crystal & symmetry & system & method & remark & result \\
\hline
pyrite-type PtP2 & Pa-3 & - & HSE06@PBE & - & calculated band gap 1.66 eV \\
tetragonal TaNbW$_{3}$ & I4mm & (1 1 0) face, 4.6 Å thick film & PBEsol & - & work function 4.64 eV \\
RuCoNiAl & F-43m & neutral Ni-on-Co antisite, 32-atom cell, from the pure elements & MACE-MPA-0 (machine-learned potential) & - & formation energy -0.28 eV \\
pyrite-type PtSb$_{2}$ & - & Au incorporated on the Pt sublattice, 1 out of 8 & PET-OMat-S (machine-learned potential) & - & substitution energy 1.14 eV \\
tetragonal TlInSe$_{2}$ & I4/mcm & (1 0 1) face, 7.6 Å thick film & HSE06 & - & ionization energy 5.18 eV \\
rhombohedral NaAgBi$_{2}$O$_{6}$ & R3 & - & PW91 & - & bulk modulus 71 GPa \\
ScIn3N4 & P-43m & - & PBE0 & doubtful: it includes the strain energy of another functional's geometry & energy of mixing from ScN and InN in the F-43m structure -1.008 meV/atom \\
Y2TaNbO8 & C2 & F substituting for O (site 4 of 4), 1 in 16 & PBEsol & - & net spin moment of the cell 1 μB \\
monoclinic Ge$_{2}$SeTe & Cm & (0 1 0) face, 4.0 Å thick film & r2SCAN & - & electron affinity 4.03 eV \\
rhombohedral InAl$_{3}$AsSb$_{3}$ & R3m & Hg incorporated on the In sublattice, 1 out of 4 & PBEsol & - & substitution energy 0.46 eV \\
half-Heusler VFeSb & - & (1 1 0) face, 10.2 Å thick film & MACE-MPA-0 (machine-learned potential) & - & surface energy 1.27 J/m2 \\
monoclinic In$_{6}$As$_{5}$Sb & Pm & Se incorporated on the As sublattice (site 4 of 5), 1 out of 10 & r2SCAN & - & calculated gap between filled and empty levels 0.000 eV \\
monoclinic Hf$_{4}$AgIn & C2/m & - & PET-OMAD-S (machine-learned potential) & - & shear modulus (Hill average) 29.36 GPa; Young's modulus (Hill average) 80.58 GPa; Poisson's ratio (Hill average) 0.372; longitudinal speed of sound in a polycrystal 3.404 km/s; transverse speed of sound in a polycrystal 1.535 km/s; elastic Debye temperature 187.4 K \\
Al₂GaInO₆ & R3 & - & PBEsol & - & density 5.378 g/cm³; mean distance to the nearest neighbour 1.911 Å; lattice constant a 5.114 Å; lattice constant c 13.68 Å; mean distance from Ga to its 3 nearest neighbours 1.899 Å; mean distance from In to its 3 nearest neighbours 2.149 Å \\
rhombohedral Ti$_{2}$CN & R$\bar{3}$m & neutral N vacancy defect, cell size N$_{atoms}$ = 28 & PBEsol & - & mean outward shift of the defect site's first shell of neighbours 0.080 Å; largest shift of a host atom 0.084 Å \\
hexagonal Ru$_{3}$Ga & P6$_{3}$/mmc & (0001) face, 4.3 Å thick film & optB88-vdW & - & density of states within about 0.2 eV of the Fermi level 1.164 states/eV per atom \\
CsSrBr2Cl & Pm & - & LAK & - & mean electron effective mass 0.39 m_e \\
W3MoS7Te & Cm & sheet, 1 layer & r2SCAN+D3(BJ) & - & mean distance to the nearest neighbour 2.426 Å; height between the outermost atoms 3.615 Å; lattice constant a 3.219 Å; lattice constant b 11.09 Å \\
cubic Li$_{4}$BrCl$_{3}$ & Pm$\bar{3}$m & - & r2SCAN & - & mean electronic relative permittivity 2.921; long-wavelength refractive index (mean over directions) 1.709; birefringence (extraordinary less ordinary index) 0.000 \\
bulk Janus 3R-MoSSe & - & 2D sheet, 1 ML & HSE06 & - & calculated smallest direct gap 2.055 eV \\
FeB-type LaSi & - & - & PBE+D3(BJ) & - & density of states within about 0.2 eV of the Fermi level 0.861 states/eV per atom \\
As$_{2}$Sb$_{2}$SeTe$_{2}$S$_{3}$ & - & 2D sheet & revPBE & doubtful & ionization energy 5.15 eV \\
NiCuAl & I4mm & - & PBE & - & lowest optical phonon at the zone centre (negative if imaginary) 193.1 cm⁻¹ \\
W3MoSe6Te2 & P3m1 & neutral Se-on-Te antisite (site 1 of 2), 36-atom cell & PBE0@PBE & - & calculated widest gap near the Fermi level 1.607 eV; calculated gap between filled and empty levels 1.607 eV \\